First-principles data

When CmPN$_3$ (P2$_1$) is calculated with r2SCAN, the absolute local spin moment on curium including SOC is 5.74 μ_B and the total spin magnetization with SOC is 5.83 μB per formula unit.